Task: estimate the r2SCAN result for AlB3N4 (P-43m) (-3% uniaxial strain along [111]) (remark: without LO-TO splitting).
Answer: highest Γ-point phonon frequency 1074 cm-1

Task: estimate the r2SCAN result for AgGa4AlS8 (P-42m) (remark: without LO-TO splitting).
Answer: highest Γ-point phonon frequency 441 cm-1

Task: estimate the HSE06 result for Nb2Ta (C2/m) (+0.5% uniaxial strain along [100]) (remark: without LO-TO splitting).
Answer: highest Γ-point phonon frequency 192 cm-1

Q: What does MACE-MPA-0 (machine-learned potential) give for AuInSb2 (P4mm) (remark: doubtful: it relaxed to a cell whose proportions differ from the given one's by over 8%; without LO-TO splitting)?
A: The highest Γ-point phonon frequency is 92 cm-1.